Simulation summary

Formula & Case & Theory & Remark & Result \\
\hline
a-SiO$_{2}$ with an OH site density of 4.1 sites/nm² & reaction C2H3O2* + NH3 → AcOH + NH2* at a full inhibitor layer of acetic acid (bound by AcOH + OH* → C2H3O2* + H2O; 3.4 per nm²), 1.45 nm² cell, gas at 10 Pa & transition-state theory on optB88-vdW//r²SCAN+rVV10 & r2SCAN+rVV10 missed its lab check on layers' densities and losses; a higher saddle may lie on the way; one patch of a glass that a learned potential made; the slab has a lower form & Arrhenius activation energy at 250 °C, relative to the adsorbed state 0.82 eV; log10 k$_{fwd}$ (k$_{fwd}$ in s⁻¹, adsorbed reactant) at 250 °C 3.1; common logarithm of the rate coefficient for the reverse process (per second) at 250 °C 7.3; decadic logarithm of the reaction probability per incident molecule at 250 °C -7.7 \\
amorphous Si3N4 with 4.3 NH2 and 4.3 NH per nm² & reaction N-H* + Mo(NMe2)4 → N-Mo(NMe2)3* + HNMe2 (Mo(NMe2)4 = tetrakis(dimethylamido)molybdenum), 1.16 nm² cell, gas at 10 Pa & transition-state theory on rev-vdW-DF2//r²SCAN+rVV10 & this method missed its lab check on sticking probabilities; its edge-sharing tetrahedra may be unusually reactive; one patch of a glass that a learned potential made; the adsorbed and transition states count from slightly different forms of the surface; the slab has a lower form & Arrhenius activation energy at 250 °C, relative to the adsorbed state 0.65 eV; log10 k$_{fwd}$ (k$_{fwd}$ in s⁻¹, adsorbed reactant) at 250 °C 5.6 \\